Computed values

Compound & Space group & System & Method & Remark & Result & expt. \\
\hline
ZrAgAl & - & thin (100)-oriented layer, ca. 11 Å thick, outermost silver exchanged for zinc & HSE06 & - & WF 3.5 eV & - \\
TiTaC$_2$ & R$\bar{3}$m, No. 166 & Mo incorporated on the Ti sublattice (site 2 of 3), doped with 8.33% molybdenum & r2SCAN & - & electronic DOS in a window of about ±0.4 eV centered on the Fermi energy 0.283 states/eV per atom & - \\
In2Se & C2/m & (110) surface, 7.8 Å film & r2SCAN & - & WF 4.6 eV & - \\
LaY5As6 & C2/m & - & AM05 & - & electronic DOS in a window of about ±0.4 eV centered on the Fermi energy 0.135 states/eV per atom & - \\
Pt$_8$Al (100) surface & I4/mmm, No. 139 & 8.3 Å thick & LDA & - & WF 5.3 eV & - \\
Zr$_3$CoNiSi$_3$ & Amm2, No. 38 & Fe incorporated on the Ni sublattice, 1-in-6 replacement & r2SCAN+rVV10 & - & ΔE$_{sub}$ 1.0 eV & - \\
In$_2$Ga$_3$P$_2$Sb$_3$ (010) surface & Cm, No. 8 & 8.5 Å thick & HSE06 & - & calculated minimum direct band gap 1.659 eV & - \\
Sc3Te4 & C2/m & (110) surface, 7.8 Å film & HSE06 & - & calculated VBM–CBM gap 0.0 eV & - \\
Ca2FeO3Br & P4/nmm & - & rVV10 & not the ground state & lowest zone-centre optic mode frequency (negative when imaginary) 37.18 cm-1 & - \\
pyrite-type PdSe$_2$ & - & Ta incorporated on the Pd sublattice, 1-in-8 replacement & SG4 & doubtful & ΔE$_{sub}$ -0.3 eV & - \\
In$_3$Al$_2$Sb$_5$ & R3m, No. 160 & Ga incorporated on the Al sublattice (site 2 of 2), 1-in-8 replacement & PBEsol & - & ΔE$_{sub}$ 0.1 eV & - \\
Ag$_2$CuAl$_2$ & R3m, No. 160 & Pd incorporated on the Cu sublattice, 1-in-7 replacement & MS1 & doubtful: it includes the strain energy of another functional's geometry & ΔE$_{sub}$ -1.1 eV & - \\
Sn$_5$Ge$_7$ & P3, No. 143 & P incorporated on the Ge sublattice (next to 1 Ge and 3 Sn), 1-in-21 replacement & r2SCAN & - & cell length a 7.381 Å; c lattice constant 7.039 Å; doped-site bond distance d$_{avg}$, averaged over the 4 nearest neighbours 2.552 Å; per-atom volume change ΔV/V$_0$ -0.287 % & - \\
HfSeHBr & R3m, No. 160 & isolated sheet, 3-layer slab & LDA & doubtful & valence band maximum below the vacuum level 6.3 eV & - \\
Ag$_7$Cu$_3$ (110) surface & P4mm, No. 99 & 8.0 Å thick & optPBE-vdW & doubtful: it includes the strain energy of another functional's geometry & surface energy 1.0 J/m2 & - \\
VMn2Co & Fm-3m & (110) surface, 4.0 Å film & r2SCAN & doubtful: two programs disagree under PBEsol & electronic DOS in a window of about ±0.2 eV centered on the Fermi energy 0.524 states/eV per atom & - \\
TiMnRh2 & P4/mmm & - & PBEsol & - & lowest zone-centre optic mode frequency (negative when imaginary) 139.5 cm-1 & - \\
NbV4Fe5 & P4/mmm & (110) surface, 5.9 Å film & PBEsol & - & calculated VBM–CBM gap 0.0 eV & - \\
Sr$_3$Ca$_3$Sn$_2$Si & P$\bar{6}$2c, No. 190 & - & r2SCAN & - & atomic volume 34 Å^3/atom & - \\
Zr$_2$PtNi$_3$Si$_4$ & P$\bar{4}$m2, No. 115 & neutral antisite Zr on the Ni sublattice (5-fold site), 40-atom simulation cell, with respect to the elemental phases & PBEsol & - & E$_{form}$ 4.8 eV & - \\
NbRu$_3$ (0001) surface & P6$_3$/mmc, No. 194 & 6.5 Å thick & HSEsol & - & calculated VBM–CBM gap 0.0 eV & bulk NbRu3 (phase not stated): band gap 0 eV (a metal, no gap) \\
211 MAX phase Nb$_2$AlC & - & Ag incorporated on the Al sublattice, doped with 12.5% silver & r2SCAN & - & electronic DOS in a window of about ±0.4 eV centered on the Fermi energy 0.393 states/eV per atom & - \\
La$_5$Pb$_3$S & P6$_3$/mcm, No. 193 & neutral H interstitial, 36-atom simulation cell, with respect to the elemental phases & HSE06 & doubtful: it includes the strain energy of another functional's geometry & E$_{form}$ -0.4 eV & - \\
LaAg$_4$Zn & F$\bar{4}$3m, No. 216 & Li incorporated on the Ag sublattice, 1-in-16 replacement & r2SCAN+rVV10 & - & electronic DOS in a window of about ±0.4 eV centered on the Fermi energy 0.433 states/eV per atom & - \\
Pb2SnS3 & Imm2 & (100) surface, 8.3 Å film & sX-LDA & - & calculated minimum direct band gap 1.391 eV & - \\
Ru$_3$CoAl$_4$ (100) surface & I4/mmm, No. 139 & 6.2 Å thick & PBEsol+SOC & - & electronic DOS in a window of about ±0.2 eV centered on the Fermi energy 0.908 states/eV per atom; largest local spin magnetic moment μ$_{spin}$ 1.041 Bohr magnetons; magnitude of the largest atomic orbital magnetic moment 0.121 Bohr magnetons & - \\
YPd$_3$Se$_4$ & Pm$\bar{3}$n, No. 223 & - & r2SCAN & - & cell length a 6.991 Å & - \\
La5Ru2Sn & Fmmm & neutral O interstitial, 32-atom cell, from the pure elements & LDA & doubtful: it includes the strain energy of another functional's geometry & E$_{form}$ -5.8 eV & - \\
Sr4Ca4SiGe3 & I4mm & - & optPBE-vdW & - & average electron effective mass 0.36 m_e & - \\
Mo$_3$IrPt$_2$ (100) surface & P2/m, No. 10 & 9.7 Å thick & BEEF-vdW & - & WF 5.3 eV & - \\
Sr$_2$CaPd$_3$Sb$_4$ & P$\bar{4}$m2, No. 115 & neutral Sr vacancy, 30-atom simulation cell, with respect to the elemental phases & SOGGA11 & doubtful: it includes the strain energy of another functional's geometry & E$_{form}$ 3.8 eV & - \\
VCo$_2$NiSi$_5$ (11$\bar{2}$0) surface & P3m1, No. 156 & 3.8 Å thick & r2SCAN & - & surface energy 2.0 J/m2 & - \\